Simulation summary

C12H10CuN12 [P-1] by r2SCAN+D3(BJ) => hole conductivity effective mass (directional harmonic mean) 3.404 m₀, maximum local spin moment 0.679 μ_B
C$_{14}$H$_6$Br$_2$O$_2$ [P$\bar{1}$] by LDA (remark: doubtful) => hole conductivity effective mass (directional harmonic mean) 3.768 m₀
CsCl-type barium sulphide, at a pressure of 3 GPa by LDA (remark: doubtful) => hole conductivity effective mass (directional harmonic mean) 0.423 m₀
SiSe2 [Ibam], +1.5% uniaxial strain along [100] by r2SCAN+D3(BJ) (remark: doubtful: it relaxed to a cell whose proportions differ from the given one's by over 8%) => hole conductivity effective mass (directional harmonic mean) 1.320 m₀, energy difference ΔE with respect to the unstrained lattice 0.091 meV/atom, uniaxial tensile stress (negative in compression) 0.083 GPa
MgCN$_2$ (magnesium cyanamide) [R$\bar{3}$m], -2% strain applied along the [0001] axis by PBEsol => hole conductivity effective mass (directional harmonic mean) 1.164 m₀, energy difference ΔE with respect to the unstrained lattice 4.638 meV/atom, uniaxial tensile stress (negative in compression) -6.752 GPa
BaS$_4$Se$_2$Ta$_2$ [Cm], at a pressure of 0.5 GPa by PBEsol => hole conductivity effective mass (directional harmonic mean) 0.421 m₀
In$_3$La$_2$S$_6$Y [C2/m], +1.5% (010) biaxial strain by WC => hole conductivity effective mass (directional harmonic mean) 0.361 m₀
I$_4$Na$_2$Pb [Imma] by PBEsol => hole conductivity effective mass (directional harmonic mean) 0.149 m₀, Hill-averaged shear modulus G$_H$ 9.61 GPa, isotropic Young's modulus in the Voigt–Reuss–Hill (VRH) scheme 24.65 GPa, Voigt-Reuss-Hill Poisson ratio ν$_{VRH}$ 0.282, aggregate compressional wave velocity V$_P$ 2.555 km s⁻¹
AlHgN$_3$O$_6$ [R3] by r2SCAN (remark: doubtful) => hole conductivity effective mass (directional harmonic mean) 8.103 m₀
CdZrO$_3$ (cadmium zirconate) [R$\bar{3}$] by LDA+U (remark: doubtful) => hole conductivity effective mass (directional harmonic mean) 1.724 m₀
C22H24S2 [P-1], at 0.5 GPa by rVV10 (remark: doubtful) => hole conductivity effective mass (directional harmonic mean) 2.605 m₀
ClF$_3$K$_2$Pd [Amm2] by r2SCAN (remark: doubtful) => hole conductivity effective mass (directional harmonic mean) 1.712 m₀